{"formula": "scheelite-type HfSiO4", "sg": "I41/a", "case": "(110) in-plane biaxial strain of +1.2%", "lab value": "unstrained HfSiO4 (amorphous): band gap 6.0 eV", "xc": "HSE12s", "calculated band gap [eV]": 6.9}
{"formula": "Al3 Nb2 Pd6 Ta1", "sg": "Cmmm", "xc": "PET-OMAD-S (machine-learned potential)", "energy of formation [eV per atom]": -0.6}
{"formula": "RbNa2H3", "sg": "Immm", "xc": "r2SCAN+D3(BJ)", "mean electron mass [electron masses]": 0.67}
{"formula": "Ge1 Hf1 N4 Sn2", "sg": "Cm", "case": "uniaxial [010] strain of +1%", "xc": "DFT-PBEsol", "energy relative to the unstrained cell [meV/atom]": 0.793, "uniaxial stress, positive in tension [GPa]": 1.669}
{"formula": "ZrPtS2Se2", "sg": "C2/m", "xc": "rVV10", "lowest optical phonon at the zone centre (negative if imaginary) [cm⁻¹]": -99.28}
{"formula": "macedonite (PbTiO3)", "case": "applied [001]–[100] shear of +1.5%", "xc": "DFT-HSE06", "calculated smallest direct gap [eV]": 4.006}
{"formula": "Cu3N", "sg": "P6322", "xc": "DFT-PBEsol", "lowest optical phonon at the zone centre (negative if imaginary) [cm⁻¹]": -48.09}
{"formula": "ordered NiSn1.25Ge0.75", "sg": "P-43m", "case": "uniaxial [001] strain of +0.8%", "xc": "DFT-r2SCAN", "volume [Å³ per atom]": 18}
{"formula": "Ca2 Co3 Fe1 P2 Si2", "sg": "C2", "xc": "DFT-PBEsol", "density of states within about 0.4 eV of the Fermi level [states/eV per atom]": 0.538, "shear modulus (Hill average) [GPa]": 95.83, "Young's modulus (Hill average) [GPa]": 230.4, "highest zone-centre vibration of the computed cell [cm⁻¹]": 413.3, "energy of mixing from CaCo2SiP and CaFe2SiP in the I4mm structure [meV/atom]": -12.94, "Poisson's ratio (Hill average)": 0.202}
{"formula": "low-temperature orthorhombic NaCN", "sg": "Pmmn", "xc": "M06-HF", "calculated band gap [eV]": 13.5}
{"formula": "Au1 Ba1 Sr1 Zn1", "sg": "R3m", "xc": "HSE12+SOC", "calculated band gap [eV]": 0.0}
{"formula": "S3 Sb1 Tl3", "sg": "R3m", "xc": "GLLB-SC", "calculated smallest direct gap [eV]": 2.859}